compound  case  theory  remark  binding energy relative to interstitial H 6.9 Å into amorphous InGaZn₄O₇, bound positive, Fermi level at the amorphous InGaZn₄O₇ valence band edge [eV]  E_bind (> 0 if bound) relative to interstitial H 6.9 Å into amorphous InGaZn₄O₇, EF at mid-gap (a-InGaZn₄O₇) [eV]  Eb(H) referenced to H interstitial 6.9 Å inside a-InGaZn₄O₇, bound > 0, EF = EC of a-InGaZn₄O₇ [eV]
Sn substituting for Zn, with H added, near the a-Al₂O₃/a-InGaZn₄O₇ interface  distance from interface 1 into the amorphous InGaZn₄O₇: 6.8 Å  r2SCAN  one site in one model; not checked against measurements  -0.68  -0.68  -0.68